LDA on r²SCAN+rVV10 geometries predicts that a shorted metal-ferroelectric-metal structure of Pca2_1 Hf0.5Zr0.5O2(111) with Ru(0001) as top and bottom electrodes (6 cation planes thick, ordered alloy, hcp Ru strained to fit the film, abrupt single-domain model, polarization counted from cubic fluorite, with Ge in place of all the outermost cations at its top interface, polarized toward the top interface) (remark: not checked against measurements; the film became distorted at an interface) has a top-interface n-type SBH change from its stoichiometric value of 0.28 eV. rev-vdW-DF2 predicts that an adlayer of atomic Rh on Rh(100) (1.16 nm² cell) (remark: not checked against measurements; lies above a mixture of thinner and denser layers in rev-vdW-DF2) has an adlayer formation energy per adsorbate at 3.4/nm², with bulk Rh as the reference state of 0.38 eV, an adlayer formation energy per adsorbate at 5.2/nm², with bulk Rh as the reference state of 0.36 eV, an adlayer formation energy per adsorbate at 6.9/nm², with bulk Rh as the reference state of 0.22 eV, an adlayer formation energy per adsorbate at 8.6/nm², with bulk Rh as the reference state of 0.20 eV, an adlayer formation energy per adsorbate at 10.3/nm², with bulk Rh as the reference state of 0.14 eV and an adlayer formation energy per adsorbate at 12.0/nm², with bulk Rh as the reference state of 0.08 eV. PW6B95-D3(BJ)//ωB97X-D3(BJ) predicts that the gas-phase protolysis TiHI3 + H2 → TiH2I2 + HI (remark: the same calculation in ωB97M-V missed its lab check on transition metals' reaction enthalpies) has a reaction enthalpy ΔHr (298 K) of 184.3 kJ mol⁻¹. PBEsol on HSE06 geometries gives W_Hf-C_O in HfZrO4 [Pc] (polar orthorhombic phase, Hf and Zr in alternate (001) planes, charge +1, spin 1/2, on the O site with 2 Hf and 1 Zr at a mean 2.11 Å, about C1 symmetry, nucleus: Hf with 6 O at 2.03 to 2.23 Å and 1 C at 2.36 Å, 2.36 Å from the atom with the most spin) (remark: this charge is never the stable one) a net spin within the atom's Voronoi cell of -0.002 electrons. RPBE + harmonic transition-state theory on rescaled rev-vdW-DF2 geometries and vibrations predicts that inward migration of atomic hydrogen at the (100) surface of copper (the most weakly bound atom of an adsorbed layer of 15.4 H atoms/nm² (9 per cell), with the others left on the surface, from its most stable site on the surface to that up to 2.15 Å deep, no tunneling) (remark: not checked against measurements; a lower minimum on the outer side makes the barrier from there higher; rough, as the saddle is mainly a motion of other atoms; the saddle leads to a state with another adatom moved) has a log10 of the rate coefficient in 1/s at 200 °C of 10.5, a log10 of the rate coefficient in 1/s at 300 °C of 11.0 and a log10 of the rate coefficient in 1/s at 400 °C of 11.3. LAK on r²SCAN geometries predicts that an O atom (bonded to 3 Ga; 3.33 Å from the defect) (the lower in coupling of 2 such) at an O vacancy (charge +2; the missing O was bonded to 3 Ga; nearest metals Ga at 1.7 Å, Ga at 2.0 Å, Ga at 2.8 Å, Ga at 3.3 Å and Ga at 3.3 Å) in amorphous Ga2O3 (remark: such values missed their lab check; a learned potential made the glass; includes a lasting rearrangement of the glass) has a ¹⁷O NMR quadrupolar coupling parameter C_Q of 6.28 MHz. r²SCAN predicts that diffusion of the interstitial F along the Σ3 (111)[1-10] symmetric tilt grain boundary in CsCl-type IrAl (remark: not checked against measurements; some host atoms leave their sites in the lowest form) has a migration barrier along [1-10] of 1.08 eV, a migration barrier along [11-2] of 1.08 eV, a migration barrier along the easiest direction, referenced to bulk of 0.58 eV and a migration barrier in the easiest direction minus the bulk's, plus the segregation energy of -3.21 eV. rev-vdW-DF2//r²SCAN+rVV10 gives the reaction Al* + 3 F* + C2H6(g) → Al vacancy + AlF2(C2H5)(g) + HF(g) at a top Al atom (originally bonded to 5 F) on α-AlF3(11-20) surface (1.39 nm² cell) (remark: r2SCAN+rVV10 missed its lab check on which materials etch) an overall reaction energy, normalised to the number of atoms removed of 5.28 eV.